Relaxed structures from a DFT study of Si on C's site next to Ti on Si's site in SiC (P63mc); 4H polytype

They can include metastable forms, forms that only their symmetry keeps from distorting, and reference structures, such as a clean host or a free molecule. Many lattices were held, and may come from another functional. Learned potentials proposed many of the starting structures, and made any amorphous part.

A supercell with the defect (47 C, 48 Si and 1 Ti atoms, charge +3, net moment 1 μB), relaxed in r2SCAN:
96
Lattice="9.2337 5.3311 0 -9.2337 5.3311 0 0 5.3311 10.0772" pbc="T T T"
Si -4.614 2.684 0
Si 1.536 2.665 0
Si -3.083 5.335 0.005
Si 0.002 5.324 0.003
Ti 6.685 5.013 1.051
C -1.545 2.645 1.886
C 1.534 2.667 1.885
C -6.157 5.342 1.888
C -3.084 5.336 1.896
C -0.016 5.326 1.891
C 3.061 5.344 1.88
C -4.597 8.017 1.881
C -1.56 8.032 1.88
C 1.53 8.002 1.88
C 4.597 8.001 1.887
C -0.038 10.663 1.87
Si 0.001 1.785 2.526
Si -4.621 4.45 2.524
Si -1.555 4.443 2.527
Si 1.531 4.441 2.519
Si 4.582 4.477 2.545
Si -6.162 7.123 2.518
Si -3.086 7.106 2.533
Si 0.012 7.1 2.514
Si 3.061 7.114 2.517
Si 6.119 7.114 2.546
Si 1.549 9.768 2.511
Si -1.323 9.658 2.812
C -1.543 4.437 4.431
C 1.548 4.438 4.405
C -6.148 7.113 4.404
C -3.071 7.109 4.438
C -0.001 7.104 4.407
C 3.07 7.108 4.404
C 6.155 7.096 4.422
C -4.61 9.789 4.415
C 1.536 9.774 4.401
C 4.62 9.771 4.429
C 0.009 12.428 4.413
C -1.497 9.756 4.579
Si -3.081 5.327 5.022
Si 0.016 5.323 5.013
Si 3.074 5.34 5.035
Si -7.686 7.999 5.03
Si -4.621 8.014 5.016
Si 1.539 7.998 5.032
Si 4.602 7.984 5.021
Si 7.705 7.98 5.018
Si 3.069 10.665 5.008
Si -1.523 7.963 5.084
Si -3.083 10.665 5.065
Si 0.045 10.679 5.098
C 0.03 5.321 6.902
C -4.626 8.038 6.898
C -1.531 8.006 6.947
C 1.537 8 6.921
C 4.596 7.975 6.906
C -6.156 10.667 6.92
C -3.08 10.66 6.942
C 3.039 10.655 6.894
C -1.517 13.303 6.903
C 1.544 13.327 6.919
C 0.012 10.668 6.96
C 6.145 10.664 7.028
Si 1.56 6.229 7.549
Si -1.416 6.272 7.495
Si 6.156 8.745 7.473
Si 3.068 8.884 7.549
Si 4.464 11.64 7.463
Si 0.014 14.207 7.537
Si -6.172 8.909 7.554
Si -3.082 8.893 7.566
Si 0.018 8.897 7.571
Si -4.625 11.535 7.562
Si -1.535 11.532 7.564
Si 1.525 11.564 7.572
Si 6.09 10.692 8.954
C -1.531 6.211 9.413
C 1.543 6.223 9.447
C -6.151 8.89 9.448
C 3.077 8.887 9.443
C 6.162 8.873 9.397
C 4.571 11.576 9.401
C 0.013 14.207 9.43
C -3.08 8.886 9.455
C -0.004 8.879 9.458
C -1.54 11.545 9.457
C 1.541 11.549 9.46
C -4.617 11.558 9.454
Si -9.194 10.637 10.038
Si -1.5 13.303 10.039
Si -1.546 8.013 10.074
Si 4.598 7.995 10.067
Si 3.064 10.649 10.076
Si -6.15 10.664 10.076
Si 1.555 13.321 10.07

A supercell with the defect (47 C, 48 Si and 1 Ti atoms, charge +3, net moment 1 μB), relaxed in HSE06:
96
Lattice="9.2337 5.3311 0 -9.2337 5.3311 0 0 5.3311 10.0772" pbc="T T T"
Si 1.536 2.666 -0.001
Si -3.083 5.335 0.005
Si 0.002 5.324 0.003
Ti 6.692 5.007 1.057
C -1.547 2.644 1.887
C 1.534 2.667 1.885
C -6.157 5.342 1.888
C -3.084 5.337 1.896
C -0.016 5.326 1.892
C 3.063 5.345 1.88
C -4.597 8.02 1.881
C -1.562 8.036 1.878
C 1.529 8.003 1.879
C 4.598 7.999 1.887
C -0.042 10.662 1.867
Si 0.001 1.785 2.526
Si -4.621 4.45 2.524
Si -1.555 4.442 2.527
Si 1.531 4.441 2.517
Si 4.579 4.476 2.548
Si -6.161 7.123 2.517
Si -3.087 7.107 2.534
Si 0.01 7.101 2.512
Si 3.061 7.114 2.517
Si 6.119 7.117 2.549
Si 1.548 9.769 2.509
Si -1.317 9.655 2.815
C -1.544 4.437 4.432
C 1.548 4.438 4.404
C -6.148 7.113 4.403
C -3.071 7.11 4.439
C -0.002 7.105 4.406
C 3.069 7.108 4.404
C 6.154 7.096 4.423
C -4.61 9.789 4.416
C 1.534 9.774 4.4
C 4.62 9.77 4.429
C 0.009 12.427 4.412
C -1.499 9.757 4.581
Si -3.082 5.327 5.024
Si 0.016 5.324 5.011
Si 3.073 5.34 5.035
Si -7.686 7.999 5.029
Si -4.622 8.014 5.016
Si 1.538 7.998 5.031
Si 4.601 7.984 5.021
Si 7.706 7.981 5.017
Si 3.067 10.665 5.007
Si -1.524 7.963 5.085
Si -3.084 10.666 5.066
Si 0.045 10.68 5.099
C 0.031 5.321 6.901
C -4.626 8.038 6.898
C -1.531 8.007 6.948
C 1.537 8 6.92
C 4.595 7.975 6.906
C -6.156 10.667 6.92
C -3.08 10.661 6.943
C 3.038 10.655 6.893
C -1.516 13.303 6.903
C 1.545 13.327 6.919
C 0.012 10.668 6.961
C 6.145 10.664 7.031
Si 1.56 6.229 7.548
Si -1.416 6.272 7.494
Si 6.157 8.745 7.471
Si 3.068 8.884 7.549
Si 4.464 11.64 7.462
Si 0.015 14.207 7.536
Si -6.172 8.909 7.554
Si -3.082 8.892 7.566
Si 0.018 8.897 7.571
Si -4.626 11.535 7.562
Si -1.535 11.532 7.564
Si 1.526 11.564 7.572
Si 6.092 10.691 8.957
C -1.532 6.209 9.412
C 1.543 6.223 9.446
C -6.151 8.89 9.448
C 3.077 8.888 9.443
C 6.164 8.875 9.396
C 4.573 11.575 9.399
C 0.014 14.207 9.429
C -3.08 8.886 9.456
C -0.004 8.879 9.458
C -1.54 11.545 9.457
C 1.541 11.549 9.459
C -4.616 11.559 9.454
Si -9.195 10.637 10.035
Si -1.5 13.304 10.036
Si -4.614 8.014 10.076
Si -1.547 8.011 10.073
Si 4.598 7.996 10.066
Si 3.066 10.649 10.074
Si -6.15 10.664 10.075
Si 1.555 13.321 10.069

A supercell with the defect (47 C, 48 Si and 1 Ti atoms, charge +3, net moment 1 μB), relaxed in PBEsol:
96
Lattice="9.2337 5.3311 0 -9.2337 5.3311 0 0 5.3311 10.0772" pbc="T T T"
Si -4.613 2.683 0.004
Si -1.545 2.679 0
Si 1.538 2.665 0
Si -6.15 5.333 0
Si -3.083 5.334 0.007
Si 0.002 5.324 0.005
Si 3.066 5.316 0.002
Ti 6.71 4.993 1.036
C -1.545 2.647 1.889
C 1.534 2.668 1.885
C -6.16 5.342 1.889
C -3.086 5.337 1.897
C -0.017 5.329 1.894
C 3.065 5.344 1.882
C -4.596 8.019 1.883
C -1.568 8.044 1.877
C 1.527 8.004 1.879
C 4.6 7.997 1.89
C -0.053 10.664 1.866
Si 0 1.786 2.525
Si -4.621 4.447 2.526
Si -1.557 4.442 2.529
Si 1.533 4.443 2.519
Si 4.602 4.486 2.536
Si -6.161 7.125 2.518
Si -3.087 7.108 2.534
Si 0.006 7.107 2.512
Si 3.061 7.115 2.517
Si 6.125 7.091 2.536
Si 1.54 9.771 2.509
Si -1.33 9.663 2.828
C -1.543 4.436 4.432
C 1.55 4.437 4.405
C -6.146 7.114 4.404
C -3.07 7.11 4.439
C -0.003 7.105 4.405
C 3.068 7.108 4.404
C 6.155 7.093 4.418
C -4.606 9.792 4.411
C 1.533 9.775 4.399
C 4.621 9.769 4.43
C 0.011 12.427 4.412
C -1.498 9.757 4.598
Si -3.081 5.327 5.026
Si 0.017 5.324 5.01
Si 3.076 5.34 5.033
Si -7.685 7.999 5.03
Si -4.619 8.017 5.013
Si 1.538 7.999 5.031
Si 4.604 7.982 5.018
Si 7.705 7.979 5.014
Si 3.069 10.665 5.005
Si -1.523 7.96 5.089
Si -3.084 10.667 5.071
Si 0.048 10.681 5.103
C 0.033 5.319 6.901
C -4.625 8.042 6.897
C 1.536 8 6.92
C 4.593 7.973 6.905
C -6.155 10.667 6.919
C -3.081 10.661 6.948
C 3.036 10.653 6.893
C -1.514 13.301 6.902
C 1.546 13.326 6.919
C -1.532 8.008 6.953
C 0.013 10.669 6.965
C 6.145 10.664 7.024
Si 1.56 6.229 7.549
Si -1.416 6.27 7.495
Si 6.156 8.745 7.469
Si 3.068 8.883 7.549
Si 4.464 11.641 7.456
Si 0.015 14.206 7.536
Si -6.171 8.909 7.555
Si -3.082 8.893 7.57
Si 0.018 8.897 7.573
Si -4.626 11.535 7.565
Si -1.535 11.532 7.566
Si 1.527 11.565 7.576
Si 6.087 10.692 8.953
C -1.534 6.207 9.42
C 1.544 6.223 9.447
C -6.15 8.89 9.448
C 3.079 8.887 9.444
C 6.164 8.874 9.4
C 4.571 11.576 9.405
C 0.015 14.205 9.428
C -3.079 8.884 9.459
C -0.004 8.878 9.46
C -1.54 11.543 9.459
C 1.542 11.548 9.462
C -4.617 11.558 9.456
Si -9.195 10.636 10.037
Si -1.499 13.303 10.038
Si 4.6 7.995 10.069
Si 1.557 13.32 10.07

A supercell with the defect (47 C, 48 Si and 1 Ti atoms, charge +3, net moment 1 μB), relaxed in RPBE:
96
Lattice="9.2337 5.3311 0 -9.2337 5.3311 0 0 5.3311 10.0772" pbc="T T T"
Si -4.613 2.683 0.003
Si 1.537 2.665 0
Si -6.15 5.333 -0.001
Si -3.083 5.334 0.007
Si 0.002 5.324 0.005
Si 3.066 5.317 0.001
Ti 6.694 5.003 1.046
C -1.547 2.642 1.889
C 1.534 2.667 1.885
C -6.158 5.343 1.889
C -3.085 5.337 1.897
C -0.017 5.326 1.893
C 3.064 5.345 1.882
C -4.594 8.023 1.882
C -1.565 8.038 1.878
C 1.528 8.004 1.879
C 4.599 7.997 1.889
C -0.045 10.664 1.867
Si 0.001 1.785 2.526
Si -4.621 4.447 2.526
Si -1.557 4.44 2.528
Si 1.533 4.442 2.519
Si 4.599 4.49 2.541
Si -6.159 7.126 2.518
Si -3.086 7.108 2.534
Si 0.007 7.105 2.513
Si 3.06 7.115 2.517
Si 6.119 7.092 2.541
Si 1.543 9.77 2.51
Si -1.324 9.66 2.826
C -1.543 4.436 4.431
C 1.55 4.437 4.404
C -6.146 7.114 4.403
C -3.07 7.11 4.438
C -0.002 7.105 4.405
C 3.068 7.108 4.403
C 6.155 7.094 4.42
C -4.607 9.792 4.414
C 1.534 9.774 4.4
C 4.621 9.769 4.429
C 0.011 12.427 4.412
C -1.499 9.758 4.596
Si -3.081 5.327 5.024
Si 0.017 5.323 5.01
Si 3.075 5.34 5.034
Si -7.685 7.999 5.03
Si -4.619 8.016 5.013
Si 1.538 7.999 5.031
Si 4.603 7.982 5.019
Si 7.705 7.979 5.015
Si 3.069 10.665 5.005
Si -1.523 7.96 5.087
Si -3.084 10.667 5.07
Si 0.048 10.681 5.102
C 0.033 5.319 6.9
C -4.625 8.042 6.897
C 1.536 8 6.92
C 4.592 7.974 6.905
C -6.156 10.667 6.92
C -3.08 10.662 6.947
C 3.036 10.652 6.893
C -1.514 13.301 6.901
C 1.546 13.326 6.919
C -1.532 8.008 6.951
C 0.013 10.669 6.965
C 6.145 10.664 7.02
Si 1.56 6.229 7.549
Si -1.415 6.27 7.492
Si 6.157 8.744 7.467
Si 3.068 8.883 7.55
Si 4.463 11.641 7.458
Si 0.015 14.206 7.536
Si -6.171 8.909 7.555
Si -3.082 8.893 7.57
Si 0.018 8.896 7.573
Si -4.626 11.535 7.565
Si -1.535 11.532 7.566
Si 1.527 11.565 7.575
Si 6.088 10.691 8.95
C -1.531 6.21 9.416
C 1.544 6.223 9.447
C -6.15 8.89 9.448
C 3.078 8.887 9.443
C 6.163 8.872 9.397
C 4.571 11.576 9.405
C 0.015 14.205 9.428
C -3.08 8.885 9.458
C -0.004 8.878 9.46
C -1.54 11.543 9.459
C 1.542 11.548 9.462
C -4.616 11.559 9.456
Si -9.195 10.636 10.037
Si -1.499 13.304 10.038
Si -1.546 8.01 10.076
Si 4.599 7.996 10.068
Si 1.556 13.321 10.07
